Simulation summary

formula, case, functional, remark, initial-state contribution to the Zn 1s binding energy shift from the average over Zn atoms in the defect-free film [eV], "Zn 1s binding energy shift in the initial-state approximation, relative to the same atom without the defect [eV]"
amorphous Ga-Zn oxide (Ga:Zn = 1:5), "Zn atom (bonded to 4 O; 3.82 Å from the defect) at interstitial H (charge -1; as H on metal; nearest metals Zn at 1.6 Å, Zn at 1.6 Å, Zn at 2.8 Å, Zn at 2.9 Å and Zn at 3.2 Å)", r²SCAN, "not checked against measurements; a learned potential made the glass; usually not the lowest form at this charge; includes a lasting rearrangement of the glass; without the cell's charged background, about 0.2 eV higher per unit of positive charge; with the core hole its sign may differ", 0.07, 0.09
amorphous indium gallium zinc oxide with an atomic ratio of In:Ga:Zn = 2:1:3, "Zn atom (bonded to 4 O; 3.63 Å from the defect) at an O vacancy holding two H (charge +2; as one H on metal and a hydroxyl; the missing O was bonded to 4 In; nearest metals In at 2.2 Å, In at 2.2 Å, In at 2.5 Å, Zn at 3.0 Å and In at 3.1 Å)", r²SCAN, "not checked against measurements; a learned potential made the glass; includes a lasting rearrangement of the glass; without the cell's charged background, about 0.2 eV higher per unit of positive charge; with the core hole its sign may differ", -0.37, 0.12